Simulation summary

MEAM (force field) run on intermetallic Pt4Cu in R-3m (remark: without LO-TO splitting) finished: top zone-centre optical mode = 176 cm-1
AM05 run on Sr2AlGeP in P21/m (remark: doubtful: it includes the strain energy of another functional's geometry) finished: heat of formation = -0.68 eV/atom
PBEsol run on hafnium oxide Hf2O in Pnnm, oxygen-site selenium (Se_O), 1 in 8 finished: substitution energy E_sub = 4.95 eV
PBEsol run on intermetallic Hf4InGa in P4/mcc, neutral missing hafnium atom (v_Hf), 24-atom cell, from the pure elements finished: formation energy E_f = 2.70 eV
PET-MAD-S 1.6 (machine-learned potential) run on LaKSSe in R3m finished: heat of formation = -2.19 eV/atom
PBEsol run on Sc2SiS, film, in (11-20) orientation,, about 7 Å thick ({110} on the underlying cubic axes), with Ga for the outermost Sc finished: calculated electronic band gap = 0.00 eV
PBEsol run on barium copper telluride BaCu2Te2 in Pnma, (010) surface, 6.6 Å film finished: conduction band minimum below the vacuum level = 3.01 eV
r2SCAN run on intermetallic Mg4Au2In in R-3m finished: density of states N(E) averaged over approximately E_F ± 0.4 eV = 0.311 states/eV per atom
LDA run on Pb4Se3Te in Imm2, (100) surface, 15.5 Å film (remark: doubtful: it includes the strain energy of another functional's geometry) finished: surface energy per unit area = 0.24 J/m^2
BEEF-vdW run on intermetallic Mg3ZrCu4 in R-3m finished: density of states N(E) averaged over approximately E_F ± 0.4 eV = 0.456 states/eV per atom
r2SCAN run on Pt2Sn3S8Se2 in P3m1, sulfur-site arsenic (As_S) (site 5 of 8), 1 in 24 finished: calculated electronic gap between occupied and empty levels = 0.000 eV
r2SCAN+SOC run on lanthanum iridium platinum phosphide La2Ir2Pt2P3 in I-4m2, (100) surface, 4.1 Å film finished: density of states N(E) averaged over approximately E_F ± 0.2 eV = 0.603 states/eV per atom
HSE06 run on silver indium gallium telluride Ag2InGaTe4 in I-42m, (100) surface, 15.7 Å film finished: surface energy per unit area = 0.45 J/m^2
r2SCAN run on (010)-oriented intermetallic Ni5Al surface in Pmmn, 11.1 Å film finished: work function φ = 4.40 eV
r2SCAN+D3(BJ) run on H4AlInCl10 in P1 (remark: doubtful: it includes the strain energy of another functional's geometry) finished: heat of formation = -1.05 eV/atom
HSE03 run on (10-10)-oriented intermetallic ScCo2 surface in P63/mmc, 8.2 Å film finished: calculated electronic band gap = 0.00 eV [experiment: bulk ScCo2 (MgCu2 type, Fd-3m): band gap 0 eV (a metal, no gap)]